First-principles data

IAtCl2 (P-1) was studied in HSE06+D3(BJ), where its compression modulus equals 12 GPa.

21H-SiC (+3% biaxial strain in the (0001) plane) was studied in r²SCAN+D3(BJ), where its elastic strain energy equals 33.99 meV atom⁻¹ and its avg. in-plane stress (+ = tension) equals 16.70 GPa.

Within mBEEF, Rh3Cr (Pm-3m) is found to have a net spin moment of 0.46 μB/atom.

ZrGeO4 (R-3m) was studied in r²SCAN+rVV10, where its calculated minimum direct band gap equals 2.315 eV.

InSrAs (P-6m2) was studied in TM, where its average volume per atom equals 27.8 Å^3/atom.

Within B1WC, S (P2_1/c) (at 4 GPa) is found to have a calculated band gap of 2.93 eV. As measured, S (native sulfur, Fddd) at ambient pressure has a band gap of 2.6 eV (approximate).

PbSiCl6 (Fm-3m) was studied in PBEsol+D3 (remark: doubtful), where its orientationally averaged effective hole mass (harmonic average) equals 1.567 mₑ.

Within PBEsol, ZnNi9As2 (P4/mmm) is found to have a compression modulus of 209 GPa.

Within r²SCAN+SOC, CuCo3Ti2 (R-3m) (remark: doubtful) is found to have a net spin moment of 0.38 μB/atom.

H3CdSCl3 (Pm) was studied in rev-vdW-DF2, where its average volume per atom equals 18.0 Å^3/atom.

NbC (P6_3/mmc) was studied in LDA, where its near-Fermi-level density of states (DOS, window half-width ≈ 0.4 eV) equals 0.392 states/eV per atom.

InSbSe4 (P-1) was studied in PBEsol, where its calculated band gap equals 0.00 eV.